Hf-doped wurtzite AlN with Hf on 6.25% of cation sites and charge-compensating vacancies on 2.08% of cation sites, (0001) film at +3% biaxial strain, one quasi-random Al44Hf3N48 cell, single domain by r2SCAN+rVV10 (remark: not checked against measurements) => piezoelectric constant e33 2.56 C/m², piezoelectric constant e31 -0.43 C/m², piezoelectric constant e15 -0.12 C/m², piezoelectric constant e31,f of a clamped film -1.62 C/m²
gas-phase dissociative electron attachment e⁻ + Mo(allyl)(CO)2 → Mo(CO)2 + allyl⁻ by r2SCAN-D4//ωB97X-D3(BJ) (remark: not checked against measurements; a ground state's spin is unsure) => thermochemical threshold energy at 0 K 2.47 eV